Calculated properties

Task: estimate the r2SCAN meta-GGA result for the rubidium mercury telluride Rb2HgTe (Fm-3m, no. 225).
Answer: softest optical mode frequency at q = 0 (negative if unstable) 36.15 cm^-1

Q: What does PET-OMat-S (machine-learned potential) give for Mg2Zn3SSe4 (R3m, no. 160) (+1.6% biaxial strain in the (10-10) plane, other dimensions held)?
A: The softest optical mode frequency at q = 0 (negative if unstable) is 36.71 cm^-1.

Q: What does r2SCAN meta-GGA give for ordered Si0.5Sn0.25Ge0.25 (Cc, no. 9) (+1% uniaxial strain along [001])?
A: The softest optical mode frequency at q = 0 (negative if unstable) is 80.01 cm^-1.

Q: What does PET-OMat-S (machine-learned potential) give for Rb2H2Te (C2/c)?
A: The softest optical mode frequency at q = 0 (negative if unstable) is 42.57 cm^-1.

Q: What does DFT (PBEsol) give for the scandium indium gallium oxide Sc2InGaO6 (P-3m1, no. 164) (at 6 GPa)?
A: The softest optical mode frequency at q = 0 (negative if unstable) is 71.78 cm^-1.

Q: What does AM05 give for Sc2RuIn intermetallic (P4/mmm, no. 123) (at 1.5 GPa)?
A: The softest optical mode frequency at q = 0 (negative if unstable) is 112.6 cm^-1.

Task: estimate the DFT-LDA result for ordered RuGa0.5Al0.5 (P4/mmm, no. 123).
Answer: softest optical mode frequency at q = 0 (negative if unstable) 148.2 cm^-1

Task: estimate the PET-OMAD-S (machine-learned potential) result for Mg6IrAg2 intermetallic (P-3m1, no. 164).
Answer: softest optical mode frequency at q = 0 (negative if unstable) 51.46 cm^-1

Task: estimate the DFT (PBEsol) result for Y3HfO (Pm-3m).
Answer: softest optical mode frequency at q = 0 (negative if unstable) 105.0 cm^-1, λe-ph 0.538 and electronic mean free path at T = 300 K 2.881 nm

Q: What does DFT (PBEsol) give for the tantalum vanadium nitride TaV2N (C2/m, no. 12)?
A: The softest optical mode frequency at q = 0 (negative if unstable) is 170.6 cm^-1.

Q: What does r2SCAN meta-GGA give for Ga2AlBP4 (R3m, no. 160)?
A: The softest optical mode frequency at q = 0 (negative if unstable) is 73.22 cm^-1.

Task: estimate the r2SCAN meta-GGA result for the cesium hafnium fluoride Cs2HfF6 (P-3m1, no. 164).
Answer: softest optical mode frequency at q = 0 (negative if unstable) 56.95 cm^-1, orientationally averaged electronic relative permittivity εr,∞ 2.237, directionally averaged long-wavelength refractive index 1.496 and extraordinary minus ordinary refractive index -0.024

Task: estimate the DFT (PBEsol) result for YIr2Zn intermetallic (R3m, no. 160).
Answer: softest optical mode frequency at q = 0 (negative if unstable) 83.65 cm^-1

Task: estimate the DFT (PBEsol) result for the barium chromium nickel arsenide BaCrNiAs2 (I-4m2, no. 119) (at 16 GPa).
Answer: softest optical mode frequency at q = 0 (negative if unstable) 132.7 cm^-1

Q: What does PBEsol+D4 give for B3 AlAs (+1% biaxial strain in the (111) plane)?
A: The softest optical mode frequency at q = 0 (negative if unstable) is 353.1 cm^-1, the orientationally averaged electronic relative permittivity εr,∞ is 9.508, the directionally averaged long-wavelength refractive index is 3.083 and the extraordinary minus ordinary refractive index is -0.021.
In experiments on unstrained AlAs (F-43m), the electronic permittivity is 8.16 (300 K). In experiments on unstrained AlAs (zincblende, F-43m), the refractive index is 3.178 (at 573 nm).

Q: What does DFT (PBEsol) give for the strontium gold antimonide SrAuSb (P-6m2, no. 187) (+1.6% uniaxial strain along [11-20], other dimensions held)?
A: The softest optical mode frequency at q = 0 (negative if unstable) is 29.75 cm^-1.